r²SCAN on HSE06 geometries run on wurtzite ZnO (space group P63mc), Re on Zn's site, charge +3, spin 1, about C3v symmetry, nucleus: Zn with 4 O at 1.95 to 2.09 Å, 3.46 Å from the atom with the most spin, mean of 3 alike finished: quadrupole coupling constant of ⁶⁷Zn = 16.6 MHz, Voronoi atomic spin population ρ = 0.008 electrons
PBEsol on HSE06 geometries run on monoclinic InGaZnO4 (space group P2/m), manganese on the gallium site (Mn_Ga), Ga and Zn ordered in rows, charge -1, spin 5/2, about Cs symmetry, nucleus: Zn with 4 O at 1.93 to 2.01 Å, 3.33 Å from the atom with the most spin, mean of 2 alike (remark: the sign means little, as η is near 1) finished: quadrupole coupling constant of ⁶⁷Zn = -8.10 MHz